{"compound": "Mg6GaSb", "space_group": "Pmm2", "system": "Sn substituting for Sb, 1 in 4", "method": "DFT (PBE)", "remark": "doubtful: it includes the strain energy of another functional's geometry", "ΔE_sub [eV]": 0.1}
{"compound": "hexagonal Cr3Ge2 (chromium germanide)", "space_group": "P-6m2, no. 187", "system": "Si substituting for Ge (3-fold site), 1 in 12", "method": "DFT (PBEsol)", "ΔE_sub [eV]": -0.5}
{"compound": "monoclinic CuP2 (copper phosphide)", "space_group": "P21/c, no. 14", "system": "Ag substituting for Cu, 1 in 8", "method": "DFT-LDA", "remark": "doubtful: it includes the strain energy of another functional's geometry", "ΔE_sub [eV]": 0.6}
{"compound": "monoclinic SiGe", "space_group": "Cm, no. 8", "system": "S substituting for Ge (site 5 of 5), 1 in 15", "method": "PET-OMat-S (machine-learned potential)", "ΔE_sub [eV]": 1.3}
{"compound": "rhombohedral ScAlN2 (scandium aluminum nitride)", "space_group": "R-3m, no. 166", "system": "Hg substituting for Al, 1 in 8", "method": "DFT (PBE)", "remark": "doubtful", "ΔE_sub [eV]": 7.5}
{"compound": "orthorhombic Sn2WMoS8 (tin tungsten molybdenum sulfide)", "space_group": "Pmm2, no. 25", "system": "Al substituting for Sn (site 1 of 2), 1 in 4", "method": "rVV10", "ΔE_sub [eV]": -1.2}
{"compound": "MgCd2ZnS2O2", "space_group": "Amm2", "system": "P substituting for S (next to 2 Zn), 1 in 8", "method": "PET-OMat-S (machine-learned potential)", "ΔE_sub [eV]": 2.0}
{"compound": "NbMoS2Se2", "space_group": "P3m1", "system": "W substituting for Mo, 1 in 4", "method": "r2SCAN+D3(BJ)", "ΔE_sub [eV]": 0.3}
{"compound": "Al2AsSb", "space_group": "R3m", "system": "Zn substituting for Al (next to 3 As and 1 Sb), 1 in 14", "method": "PET-MAD-S 1.6 (machine-learned potential)", "ΔE_sub [eV]": 0.6}
{"compound": "hexagonal TiMoN2 (titanium molybdenum nitride)", "space_group": "P63/mmc, no. 194", "system": "W substituting for Mo, 1 in 8", "method": "r2SCAN+SOC", "remark": "doubtful: it includes the strain energy of another functional's geometry", "ΔE_sub [eV]": 0.3}
{"compound": "InZr2C MAX phase", "system": "N substituting for C, 1 in 8", "method": "LAK", "remark": "doubtful: it includes the strain energy of another functional's geometry", "ΔE_sub [eV]": -1.6}
{"compound": "cubic CoAl3 intermetallic", "space_group": "Pm-3m, no. 221", "system": "Ga substituting for Al, 1 in 24", "method": "PET-MAD-S 1.6 (machine-learned potential)", "ΔE_sub [eV]": 0.4}
{"compound": "double perovskite NbScBa2O6", "system": "La substituting for Sc, 1 in 4", "method": "SevenNet-0 (machine-learned potential)", "remark": "doubtful", "ΔE_sub [eV]": 1.9}
{"compound": "tetragonal Ba2HfZrO6 (barium hafnium zirconium oxide)", "space_group": "P4/mmm, no. 123", "system": "Ca substituting for Ba, 1 in 6", "method": "PW91", "remark": "doubtful: it includes the strain energy of another functional's geometry", "ΔE_sub [eV]": 0.8}
{"compound": "cubic Cs2ZrI6 (cesium zirconium iodide)", "space_group": "Fm-3m, no. 225", "system": "Ta substituting for Zr, 1 in 4", "method": "r2SCAN meta-GGA", "ΔE_sub [eV]": 3.3}
{"compound": "rhombohedral Ge3Si3N8", "space_group": "R3, no. 146", "system": "Al substituting for Ge, 1 in 6", "method": "PBE+D3", "remark": "doubtful: it includes the strain energy of another functional's geometry", "ΔE_sub [eV]": -1.6}